formula & symmetry & case & method & remark & energy of formation [eV per atom] & experimental value \\
\hline
tetragonal SnZn$_{2}$GeAs$_{4}$ & I$\bar{4}$ & - & PET-MAD-S 1.6 (machine-learned potential) & - & -0.24 & - \\
triclinic In$_{3}$AlSe$_{10}$ & P1 & - & rev-vdW-DF2 & - & -0.39 & - \\
cubic AlCu$_{2}$Pd & F$\bar{4}$3m & - & DFT-LDA & doubtful: it includes the strain energy of another functional's geometry & -0.39 & - \\
monoclinic Zr$_{2}$B & C2/m & - & DFT (PBEsol) & - & -0.48 & - \\
monoclinic CdHg$_{3}$Te$_{4}$ & Pc & - & DFT-LDA & - & -0.13 & - \\
tetragonal AgZrHf & I4mm & - & DFT-LDA & doubtful: it includes the strain energy of another functional's geometry & -0.11 & - \\
orthorhombic Sr$_{3}$BaSb$_{4}$O$_{14}$ & Amm2 & - & r2SCAN meta-GGA & - & -2.26 & - \\
In2GaAlTe4 & C2 & - & DFT (PBEsol) & - & -0.22 & - \\
hexagonal Al$_{3}$Mg$_{2}$B$_{10}$ & P6/mmm & - & DFT (PBEsol) & - & -0.15 & - \\
ZrSnS2Te2 & Pm & sheet, 1 layer & DFT-LDA & doubtful: it includes the strain energy of another functional's geometry & -0.73 & - \\
tetragonal strontium selenate & I4$_{1}$/a & - & DFT (PBEsol) & - & -1.77 & SrSeO4 (P21/c): formation enthalpy -1143 kJ/mol, or -1.974 eV/atom (298 K) \\
monoclinic RhCo$_{3}$Mg$_{2}$Ca$_{4}$ & C2 & - & DFT (PBEsol) & - & 0.05 & - \\
InSnSe3 & P-1 & - & DFT-LDA & doubtful: it includes the strain energy of another functional's geometry & -0.38 & - \\
trigonal AlInNSb & P3m1 & - & r2SCAN meta-GGA & - & -0.11 & - \\
orthorhombic Hf$_{2}$Sr$_{2}$PbBaS$_{8}$ & Amm2 & - & r²SCAN+SOC & doubtful: it includes the strain energy of another functional's geometry & -1.86 & - \\
monoclinic Zr$_{3}$S$_{2}$Se$_{3}$Te & Cm & - & rVV10 & - & -1.35 & - \\
tetragonal Ni$_{3}$Ir & P4/mmm & - & DFT (PBEsol) & - & 0.06 & - \\
monoclinic Ni$_{2}$Hf$_{3}$Si$_{3}$Ge & Cm & - & HSE06 hybrid DFT & - & -0.78 & - \\
cubic NiMoTiHf & F$\bar{4}$3m & - & r2SCAN meta-GGA & - & -0.23 & - \\
triclinic GaAl$_{3}$P$_{2}$As$_{2}$ & P$\bar{1}$ & - & r2SCAN meta-GGA & - & -0.36 & - \\
monoclinic Ga$_{2}$Al$_{2}$HgSb$_{4}$Te & Pm & - & DFT (PBEsol) & - & -0.11 & - \\
Cs4CrSe2S2 & C2 & - & DFT (PBEsol) & - & -0.98 & - \\
tetragonal Ni$_{4}$Nb$_{3}$Ta & I4mm & - & MACE-MPA-0 (machine-learned potential) & - & -0.16 & - \\
tetragonal BiSn$_{4}$Ga$_{2}$As & I$\bar{4}$ & - & r2SCAN meta-GGA & - & -0.01 & - \\
tetragonal AgPdZr & I4mm & - & rev-vdW-DF2 & doubtful: it includes the strain energy of another functional's geometry & -0.49 & - \\
rhombohedral VNb$_{2}$Ta$_{4}$C$_{7}$ & R3m & - & HSE06 hybrid DFT & - & -0.69 & - \\
rhombohedral Nb$_{3}$C$_{2}$ & R$\bar{3}$c & - & DFT (PBEsol) & - & -0.61 & - \\
orthorhombic perovskite OsNaO$_{3}$ & - & - & TM & doubtful: it includes the strain energy of another functional's geometry & -1.23 & - \\
Cu2AgInP2O8 & C2/m & - & HSE06 hybrid DFT & - & -1.64 & - \\
rhombohedral Al$_{4}$Cu & R$\bar{3}$m & - & PET-OMAD-S (machine-learned potential) & - & -0.04 & - \\
monoclinic Ni$_{5}$Ag$_{4}$ & C2/m & - & WC & doubtful: it includes the strain energy of another functional's geometry & 0.17 & - \\
triclinic Ga$_{2}$Al$_{4}$AsP$_{5}$ & P1 & - & PET-MAD-S 1.6+D3(BJ) (machine-learned potential) & - & -0.62 & - \\